First-principles data

lead ruthenium oxide (PbRuO₃) [R3m], keeping the PbZrO₃ lattice / WC / density of states N(E) averaged over approximately EF ± 0.2 eV 0.552 states/eV per atom / spin polarization near EF -24.30 % / maximum site-projected spin moment 1.305 Bohr magnetons
intermetallic CoPtNi [Imm2] / LDA / density of states N(E) averaged over approximately EF ± 0.2 eV 1.004 states/eV per atom / Fermi velocity averaged over the Fermi surface 3.105 10⁵ m/s / spin polarization near EF -54.97 % / maximum site-projected spin moment 1.769 Bohr magnetons
intermetallic RhCo₂ [P3̄m1] / PW91 / density of states N(E) averaged over approximately EF ± 0.2 eV 1.263 states/eV per atom / Fermi velocity averaged over the Fermi surface 3.144 10⁵ m/s / spin polarization near EF -42.81 % / maximum site-projected spin moment 1.845 Bohr magnetons
magnesium vanadium nitride (Mg₄VN₄) [P4̄3m], (110)-plane biaxial strain: -2.4% / LAK / density of states N(E) averaged over approximately EF ± 0.2 eV 0.250 states/eV per atom / spin polarization near EF 100 % / maximum site-projected spin moment 1.067 Bohr magnetons
intermetallic CuIn₄AuSn₄ [C2] / PBEsol (remark: doubtful: the k-mesh, or the interpolation on it, may be too coarse) / density of states N(E) averaged over approximately EF ± 0.2 eV 0.382 states/eV per atom
PdPt3Ge2Si2 [Pm] / RPBE / density of states N(E) averaged over approximately EF ± 0.2 eV 0.279 states/eV per atom
intermetallic TiNbCo₄ [F4̄3m], (001)-plane biaxial strain: -1.5% / LDA / density of states N(E) averaged over approximately EF ± 0.2 eV 1.575 states/eV per atom / maximum site-projected spin moment 0.001 Bohr magnetons
intermetallic SrZrPd₄Al₄ [P4mm] / rev-vdW-DF2 / density of states N(E) averaged over approximately EF ± 0.2 eV 0.622 states/eV per atom
fluorite-type ScH2 [Fm-3m] / PBE / density of states N(E) averaged over approximately EF ± 0.2 eV 0.241 states/eV per atom / Fermi velocity averaged over the Fermi surface 5.495 10⁵ m/s
intermetallic LuPt₅ [P6/mmm] / PBE+SOC / density of states N(E) averaged over approximately EF ± 0.2 eV 0.712 states/eV per atom
C16 Zr₂Ni [I4/mcm], (001)-plane biaxial strain: -1.6% / WC / density of states N(E) averaged over approximately EF ± 0.2 eV 1.044 states/eV per atom
calcium lead antimonide (CaPb₂Sb₂) [P3̄m1] / PBE (remark: doubtful) / density of states N(E) averaged over approximately EF ± 0.2 eV 0.257 states/eV per atom
ordered Ba₀.₅Sr₀.₅Sn₃ [Fm3̄m] / r2SCAN (remark: doubtful: the k-mesh, or the interpolation on it, may be too coarse) / density of states N(E) averaged over approximately EF ± 0.2 eV 0.362 states/eV per atom
lutetium cobalt iron oxide (LuCoFeO₄) [R3m] / r2SCAN / density of states N(E) averaged over approximately EF ± 0.2 eV 0.323 states/eV per atom / spin polarization near EF -99.99 % / maximum site-projected spin moment 4.052 Bohr magnetons
CoNiCu2 [P4mm], -1.2% biaxial strain in the (001) plane / PBEsol / density of states N(E) averaged over approximately EF ± 0.2 eV 0.711 states/eV per atom / Fermi velocity averaged over the Fermi surface 3.512 10⁵ m/s / spin polarization near EF -48.97 % / maximum site-projected spin moment 1.552 Bohr magnetons
hafnium molybdenum nitride (HfMoN₂) [P6̄m2], +4.5% shear, axes [112̄0] and [11̄00] / PBE / density of states N(E) averaged over approximately EF ± 0.2 eV 0.429 states/eV per atom / Fermi velocity averaged over the Fermi surface 4.808 10⁵ m/s
δ′-NbN / PBE / density of states N(E) averaged over approximately EF ± 0.2 eV 0.204 states/eV per atom
intermetallic Hf₆MoGa₂ [P6̄2m] / PBEsol / density of states N(E) averaged over approximately EF ± 0.2 eV 0.836 states/eV per atom
B2 CoFe [Pm3̄m] / r2SCAN / density of states N(E) averaged over approximately EF ± 0.2 eV 0.339 states/eV per atom / spin polarization near EF -17.13 % / VRH shear modulus G 116.8 GPa / VRH-averaged elastic modulus E 292.6 GPa / C11 307.1 GPa / C12 142.0 GPa
molybdenum thallium boride (MoTl₂B₂) [Imm2] / PBEsol / density of states N(E) averaged over approximately EF ± 0.2 eV 0.387 states/eV per atom
Li2CuO2 [C2/c], -1.5% uniaxial strain along [100] / LDA (remark: doubtful) / density of states N(E) averaged over approximately EF ± 0.2 eV 0.572 states/eV per atom / uniaxial stress (+ tensile, − compressive) -1.844 GPa
AgZn [Fd-3m], on the lattice of AgCd / LDA / density of states N(E) averaged over approximately EF ± 0.2 eV 0.271 states/eV per atom / Fermi velocity averaged over the Fermi surface 13.34 10⁵ m/s
RbMnTe2 [I-4m2], +1% biaxial strain in the (100) plane / PBEsol / density of states N(E) averaged over approximately EF ± 0.2 eV 0.412 states/eV per atom / Fermi velocity averaged over the Fermi surface 3.719 10⁵ m/s / spin polarization near EF 99.99 % / maximum site-projected spin moment 3.999 Bohr magnetons
Sn2Si3CGe4 [R3m], at 2 GPa / rev-vdW-DF2 / density of states N(E) averaged over approximately EF ± 0.2 eV 0.141 states/eV per atom
Cd₂AsH [R3m], P = 2 GPa / LDA / density of states N(E) averaged over approximately EF ± 0.2 eV 0.160 states/eV per atom / Fermi velocity averaged over the Fermi surface 4.557 10⁵ m/s
intermetallic MoAg [Cmmm] / PBE / density of states N(E) averaged over approximately EF ± 0.2 eV 0.696 states/eV per atom / Fermi velocity averaged over the Fermi surface 5.575 10⁵ m/s
layered perovskite Sr2MoO4 [I4/mmm], +3% biaxial strain in the (001) plane / WC / density of states N(E) averaged over approximately EF ± 0.2 eV 0.531 states/eV per atom
intermetallic WMoCuAl₅ [P4/mmm] / PBE (remark: doubtful) / density of states N(E) averaged over approximately EF ± 0.2 eV 0.130 states/eV per atom
thallium indium selenide (TlInSe₃) [R3m] / r2SCAN+rVV10 (remark: doubtful) / density of states N(E) averaged over approximately EF ± 0.2 eV 0.162 states/eV per atom
ordered ZrTe₁.₅Se₀.₅, two-dimensional (2D) nanosheet / PBE / density of states N(E) averaged over approximately EF ± 0.2 eV 0.217 states/eV per atom
intermetallic Au₂Bi [Fd3̄m] / revPBE / density of states N(E) averaged over approximately EF ± 0.2 eV 0.239 states/eV per atom
strontium calcium ruthenium oxide (SrCaRu₂O₆) [Imm2], -0.75% [100] uniaxial strain / PBEsol / density of states N(E) averaged over approximately EF ± 0.2 eV 0.539 states/eV per atom / spin polarization near EF -23.63 % / maximum site-projected spin moment 0.955 Bohr magnetons / E_strain 0.415 meV/atom / uniaxial stress (+ tensile, − compressive) -1.434 GPa